Computed values

cubic Na₂Cd₃S₄ in P-43m, #215 was studied in GGA-PBEsol, where its cell length a equals 6.052 angstrom, its density ρ equals 3.832 g/cm^3, its average nearest-neighbour interatomic distance equals 2.588 angstrom and its average distance between S and its 5 nearest neighbours equals 2.609 angstrom.